Calculated properties

[r²SCAN+U] K2NiF4-type Sr2MnO4: ΔEf = -2.74 eV per atom
[r2SCAN meta-GGA] KNaCdTe2 in P3m1: ΔEf = -0.97 eV per atom
[DFT (PBE)] Ho4Tl3 in #220: ΔEf = -0.24 eV per atom
[r²SCAN+U] BaSr3Mn4O12 in #187: ΔEf = -2.53 eV per atom
[r2SCAN meta-GGA] K2CoCl4 in #11: ΔEf = -1.75 eV per atom
[r²SCAN+rVV10] Cs2NaCeI6 in #225: ΔEf = -1.68 eV per atom
[r2SCAN meta-GGA] Li11Sm2Rh3 in #123: ΔEf = -0.20 eV per atom
[DFT (PBE)] Ta5B6 in Cmmm: ΔEf = -0.80 eV per atom
[r²SCAN+rVV10] ZrTi2N3I3 in #59: ΔEf = -1.47 eV per atom
[r2SCAN meta-GGA] Cs7Cu2Bi3 in #166: ΔEf = -0.38 eV per atom
[r2SCAN meta-GGA] KBa2GdS4 in #121: ΔEf = -2.04 eV per atom
[r²SCAN+rVV10] NbNBr in #11, treated as non-magnetic: ΔEf = -1.18 eV per atom
[r²SCAN+U] CsK2CrO4 in I-42m: ΔEf = -1.97 eV per atom
[DFT (PBE)] InSb2S4Cl in #12: ΔEf = -0.48 eV per atom
[r2SCAN meta-GGA] MnRu2P in #225: ΔEf = -0.34 eV per atom
[HSE06 hybrid DFT] NaTaB2O6 in #31: ΔEf = -2.62 eV per atom
[r2SCAN meta-GGA] KLaCrRuO6 in #216: ΔEf = -2.28 eV per atom
[DFT (PBE)] Cs5Au2Bi in #8: ΔEf = -0.30 eV per atom
[r2SCAN meta-GGA] La2V2O3Te2 in #139: ΔEf = -2.42 eV per atom
[r2SCAN meta-GGA] Tm8Rh3Ir5 in Pm-3m: ΔEf = -1.04 eV per atom
[r²SCAN+rVV10] (SF2)(N3S3F3) in #1: ΔEf = -0.57 eV per atom
[r²SCAN+rVV10] Ta2CSe2 in #164: ΔEf = -0.92 eV per atom
[r²SCAN+D3] SiH4 in #121: ΔEf = 0.00 eV per atom
[r2SCAN meta-GGA] TlYI4 in P2/c: ΔEf = -1.32 eV per atom
[r2SCAN meta-GGA] ThOs4B4 in #86: ΔEf = -0.48 eV per atom
[r2SCAN meta-GGA] Cr3Mn2Rh in #123: ΔEf = -0.19 eV per atom
[DFT (PBE)] Ni2Be3Si in #164: ΔEf = -0.34 eV per atom
[r2SCAN meta-GGA] Ag2HgO2 in #88: ΔEf = -0.20 eV per atom
[DFT (PBE)] C14 Laves phase DyMg2 in #194: ΔEf = -0.07 eV per atom
[r2SCAN meta-GGA] Ca6PbBiO2 in Fm-3m: ΔEf = -1.74 eV per atom
[r2SCAN meta-GGA] K3Cu3Sb2 in #166: ΔEf = -0.30 eV per atom
[r²SCAN+rVV10] LiAl(CN2)2 in #15: ΔEf = -0.68 eV per atom